{"formula": "trigonal La2LuScO6", "sg": "P3m1", "case": "(11-20) surface, t_film = 5.6 Å", "xc": "HSE06", "average distance from each atom to its closest neighbor [Å]": 2.112, "geometric slab thickness excluding atomic radii [Å]": 4.400, "shortest interatomic distance [Å]": 1.889}
{"formula": "orthorhombic Ca2Ni2GaC", "sg": "Immm", "case": "(1 0 0) surface, t_film = 6.0 Å", "xc": "r²SCAN", "average distance from each atom to its closest neighbor [Å]": 2.142, "geometric slab thickness excluding atomic radii [Å]": 4.092, "shortest interatomic distance [Å]": 1.747}
{"formula": "rhombohedral HgSbAs", "sg": "R3m", "case": "(11-20) surface, t_film = 7.8 Å", "xc": "PBEsol", "average distance from each atom to its closest neighbor [Å]": 2.737, "geometric slab thickness excluding atomic radii [Å]": 6.769, "shortest interatomic distance [Å]": 2.605}
{"formula": "orthorhombic CsKZnSn", "sg": "Ama2", "case": "(0 1 0) surface, t_film = 12.3 Å", "xc": "r²SCAN", "average distance from each atom to its closest neighbor [Å]": 3.090, "geometric slab thickness excluding atomic radii [Å]": 12.99, "shortest interatomic distance [Å]": 2.571}
{"formula": "TiNiCuAl", "case": "(110) film, about 8 Å thick, with Pt for the outermost Al", "xc": "PBEsol", "average distance from each atom to its closest neighbor [Å]": 2.480, "z_max − z_min of the atomic positions [Å]": 6.749, "substituent–host nearest-neighbor distance in the film [Å]": 2.592}
{"formula": "Sr4RhAg2", "case": "(110) film, about 13 Å thick (on the ordered crystal's own axes), with Na for the outermost Sr", "xc": "PBEsol", "average distance from each atom to its closest neighbor [Å]": 2.871, "z_max − z_min of the atomic positions [Å]": 11.64, "substituent–host nearest-neighbor distance in the film [Å]": 2.984}
{"formula": "tetragonal Ta2Pt", "sg": "I4/mcm", "case": "(1 0 1) surface, t_film = 12.0 Å", "xc": "r²SCAN", "average distance from each atom to its closest neighbor [Å]": 2.652, "geometric slab thickness excluding atomic radii [Å]": 10.39, "shortest interatomic distance [Å]": 2.575}
{"formula": "monoclinic In2GaAl2As5", "sg": "C2", "case": "(1 0 0) surface, t_film = 9.2 Å", "xc": "r²SCAN", "average distance from each atom to its closest neighbor [Å]": 2.527, "geometric slab thickness excluding atomic radii [Å]": 8.293, "shortest interatomic distance [Å]": 2.414}
{"formula": "CsLi2BiBr6", "sg": "R-3", "case": "(11-20) surface, 6.9 Å film", "xc": "HSE06", "average distance from each atom to its closest neighbor [Å]": 2.694, "geometric slab thickness excluding atomic radii [Å]": 5.481, "shortest interatomic distance [Å]": 2.460}
{"formula": "trigonal HgAs2", "sg": "P-3m1", "case": "(10-11) surface, t_film = 5.6 Å", "xc": "PBEsol", "average distance from each atom to its closest neighbor [Å]": 2.602, "geometric slab thickness excluding atomic radii [Å]": 4.679, "shortest interatomic distance [Å]": 2.461}
{"formula": "MgTiTa", "sg": "P4/nmm", "case": "(110) surface, 4.6 Å film", "xc": "r²SCAN", "average distance from each atom to its closest neighbor [Å]": 2.706, "geometric slab thickness excluding atomic radii [Å]": 2.288, "shortest interatomic distance [Å]": 2.611}
{"formula": "monoclinic Ba2Mg6In", "sg": "C2/m", "case": "(1 0 0) surface, t_film = 5.3 Å", "xc": "r²SCAN", "average distance from each atom to its closest neighbor [Å]": 3.128, "geometric slab thickness excluding atomic radii [Å]": 3.588, "shortest interatomic distance [Å]": 2.917}
{"formula": "cubic CuInSn", "sg": "F-43m", "case": "(1 1 0) surface, t_film = 4.5 Å", "xc": "r²SCAN", "average distance from each atom to its closest neighbor [Å]": 2.663, "geometric slab thickness excluding atomic radii [Å]": 2.243, "shortest interatomic distance [Å]": 2.654}
{"formula": "orthorhombic In2Ga3AsSb4", "sg": "Imm2", "case": "(0 1 0) surface, t_film = 6.6 Å", "xc": "r²SCAN", "average distance from each atom to its closest neighbor [Å]": 2.659, "geometric slab thickness excluding atomic radii [Å]": 5.083, "shortest interatomic distance [Å]": 2.540}
{"formula": "TiRhP", "sg": "P-62m", "case": "(10-10) surface, 10.8 Å film", "xc": "PBEsol", "average distance from each atom to its closest neighbor [Å]": 2.397, "geometric slab thickness excluding atomic radii [Å]": 9.463, "shortest interatomic distance [Å]": 2.315}
{"formula": "rhombohedral Sc2InSe", "sg": "R-3m", "case": "(11-20) surface, t_film = 3.6 Å", "xc": "r²SCAN", "average distance from each atom to its closest neighbor [Å]": 2.692, "geometric slab thickness excluding atomic radii [Å]": 2.115, "shortest interatomic distance [Å]": 2.651}